Computed values

SrWNiAs2 [I-4m2]
functional: HSE
density of states within about 0.2 eV of the Fermi level: 0.564 states/eV per atom

Hf5ZrSe3 [R3]
functional: SCAN
calculated band gap: 0.0 eV

orthorhombic calcium lanthanum copper selenide Ca$_2$LaCuSe$_4$ [Cmmm]
functional: HSE
remark: doubtful
electron effective mass: 0.49 m_e

monoclinic yttrium bismuth copper telluride YBiCu2Te4 [#10]
functional: AM05
formation energy: -0.5 eV/atom

orthorhombic Zn$_5$CdSiO$_8$ [Immm]
functional: r²SCAN
volume: 11 Å³/atom

LaPt4ZnGa2 [R-3m]
functional: PET-OMat-S (machine-learned potential)
remark: without LO-TO splitting
highest zone-center phonon: 229 cm-1

monoclinic K$_3$RhClF$_5$ [Cm]
functional: GGA-PBEsol
remark: without LO-TO splitting
highest zone-center phonon: 516 cm-1

monoclinic TaPtSe$_3$Te [Cm]
functional: SCAN+rVV10
formation energy: -0.5 eV/atom

hexagonal iron gallium germanide FeGa$_6$Ge$_2$ [P-62m]
functional: HSE
lowest optical phonon at the zone centre (negative if imaginary): 54.12 cm⁻¹

monoclinic C$_{22}$H$_{18}$N$_4$O$_6$S$_2$ [P2$_1$/c], +1.5% uniaxial strain parallel to [100]
functional: HSE06+D3
calculated band gap: 2.1 eV

GeBr4 [I-42m], at 1.5 GPa
functional: HSE06+D3
lattice constant a: 5.515 Å
lattice constant c: 10.49 Å
density: 4.085 g/cm³
mean distance to the nearest neighbour: 2.270 Å
shortest distance from Br to its first shell of neighbours: 2.270 Å
longest distance from Br to its first shell of neighbours: 2.270 Å

orthorhombic cesium thallium copper bromide CsTlCu$_2$Br$_4$ [I222]
functional: HSEsol
volume: 34 Å³/atom

tetragonal Ta-Rh-Al compound TaRh$_2$Al [P4/mmm], -1% uniaxial strain parallel to [110]
functional: r²SCAN
density of states within about 0.2 eV of the Fermi level: 0.470 states/eV per atom
mean Fermi velocity: 6.306 10⁵ m/s
energy relative to the unstrained cell: 1.019 meV/atom
uniaxial stress, positive in tension: -2.386 GPa

monoclinic SiH$_3$F [P2$_1$/c], under +1.5% shear between [001] and [010]
functional: r²SCAN+D3(BJ)
electron effective mass: 0.89 m_e

tetragonal La-Zn-Al compound La$_{12}$Zn$_3$Al [P4/mmm]
functional: r²SCAN
volume: 30 Å³/atom

orthorhombic Fe-Co-Ni compound FeCo$_{10}$Ni [Pmm2]
functional: EAM (force field)
volume: 11 Å³/atom